First-principles data

crystal	space group	theory	result
PaICl6	No. 2	r2SCAN+rVV10	band centre from the valence band top (filled shells, Cl 3p) -2.30 eV
CsK2Np3S8	Pc	r2SCAN+rVV10	band centre from the valence band top (filled shells, Np 5f) -0.97 eV; electrons per atom (filled shells, S 3p) 4.6; band centre from the valence band top (filled shells, S 3p) -2.05 eV
Fr2AgSbI6	Fm-3m	r2SCAN+rVV10	band centre from the valence band top (filled shells, I 5p) -2.18 eV
YCsSeS	No. 164	r2SCAN+rVV10	band centre from the valence band top (filled shells, S 3p) -1.83 eV
Ba3AlS4Br	Pnma	r2SCAN+rVV10	band centre from the valence band top (filled shells, Br 4p) -2.81 eV
SrAg2PbCl6	R-3	r2SCAN+rVV10	band centre from the valence band top (filled shells, Cl 3p) -2.52 eV
La4Se5S	No. 71	r2SCAN+rVV10	band centre from the valence band top (filled shells, S 3p) -2.29 eV
V9InS12	No. 148	DFT (r2SCAN)	band centre from the valence band top (filled shells, S 3p) -4.08 eV
ThNaCsI6	No. 163	r2SCAN+rVV10	band centre from the valence band top (filled shells, I 5p) -0.89 eV
Ga5AgSe8	No. 111	r2SCAN+rVV10	band centre from the valence band top (filled shells, Se 4p) -3.25 eV
Ba3AlS4Cl	Pnma	r2SCAN+rVV10	band centre from the valence band top (filled shells, Cl 3p) -3.05 eV
CuSrTl2Br5	No. 36	r2SCAN+rVV10	band centre from the valence band top (filled shells, Br 4p) -3.14 eV
C6H18SSi2	No. 15	r2SCAN+rVV10	band centre from the valence band top (filled shells, S 3p) -1.47 eV
CeBaLiBr6	No. 163	r2SCAN+U	band centre from the valence band top (filled shells, Br 4p) -2.28 eV
NiBi4S7	No. 12	DFT (r2SCAN)	band centre from the valence band top (filled shells, S 3p) -2.54 eV
Cd3Ge5Cl16	No. 8	r2SCAN+rVV10	band centre from the valence band top (filled shells, Cl 3p) -2.52 eV
KCaInTe3	Cmcm	r2SCAN+rVV10	band centre from the valence band top (filled shells, Te 5s) -10.26 eV; electrons per atom (filled shells, Te 5p) 4.8; band centre from the valence band top (filled shells, Te 5p) -1.62 eV
V2NpLi3Se6	No. 2	DFT (r2SCAN)	band centre from the valence band top (filled shells, Se 4p) -2.84 eV
Cs3Bi2Br9	P-3m1	r2SCAN+rVV10	band centre from the valence band top (filled shells, Br 4p) -1.58 eV
Pu3K3TeS8	No. 166	r2SCAN+rVV10	band centre from the valence band top (filled shells, Te 5s) -11.71 eV; electrons per atom (filled shells, Te 5p) 2.9; electrons per atom (filled shells, S 3p) 4.7; band centre from the valence band top (filled shells, S 3p) -2.95 eV
Rb3AsCl7	No. 127	r2SCAN+rVV10	band centre from the valence band top (filled shells, Cl 3p) -2.19 eV
PuLi2Cs3Br9	No. 164	r2SCAN+U	band centre from the valence band top (filled shells, Br 4p) -1.45 eV
FeLa6Ge2S14	No. 143	DFT (r2SCAN)	band centre from the valence band top (filled shells, Ge 4s) -10.85 eV; electrons per atom (filled shells, Ge 4p) 2.1; electrons per atom (filled shells, S 3p) 4.7; band centre from the valence band top (filled shells, S 3p) -3.01 eV
CuCaTlCl4	No. 11	r2SCAN+rVV10	band centre from the valence band top (filled shells, Cl 3p) -3.72 eV